## monoclinic AlAu3Pd (C2/m)
DFT-PBEsol results
ΘD (elastic): 203.0 K

## trigonal Co2P2Zr (P-3m1), (11-20) face, d_slab = 7.3 Å
DFT-PBEsol results
workfunction: 4.46 eV

## HgAsP (R3m), (11-20) surface, 7.0 Å film
optB88-vdW results
ionization potential (IP): 4.91 eV

## rhombohedral ordered In0.25Ga0.25Al0.5P (R3m)
WC results
calculated largest energy gap near the Fermi level: 1.118 eV
calculated E_gap (HOMO-LUMO): 1.118 eV

## rhombohedral AuCu5Sn6 (R-3), As at the Sn position (As_{Sn}), on 1 of 12 sublattice sites
SevenNet-l3i5 (machine-learned potential) results
ΔE_sub: 0.20 eV

## Sc4AuSeS2 (P2/m), neutral Se vacancy, 32-atom cell
DFT-r2SCAN results
average nearest-neighbor outward relaxation at the defect site: -0.036 Å
displacement d_max of the most displaced host atom: 0.214 Å

## ceria (cerium(IV) oxide) (Fm-3m), H at the O position (H_{O}), on 1 of 32 sublattice sites
MS-PBEl results
remark: doubtful: it includes the strain energy of another functional's geometry
ΔE_sub: 3.24 eV

## orthorhombic Bi2Ca2Cd (Cmc2_1), (100) face, d_slab = 7.1 Å
DFT-r2SCAN results
surface energy: 0.73 J m⁻²

## AlLa6Sb2, (10-10) film, roughly 7 angstroms thick, using the ordered phase's crystallographic axes, outermost lanthanum atoms replaced by yttrium
EV93 results
workfunction: 2.72 eV

## tetragonal SSe2Zn3 (I-4m2)
DFT-HSE06 results
calculated direct band gap: 2.555 eV

## monoclinic MnPd6Rh2 (C2/m)
mBEEF results
remark: not the ground state
magnetic moment: 0.51 μB per atom

## monoclinic FeGaPt3 (C2/c), (010) face, d_slab = 21.7 Å
TM results
remark: doubtful: it includes the strain energy of another functional's geometry
surface energy: 2.39 J m⁻²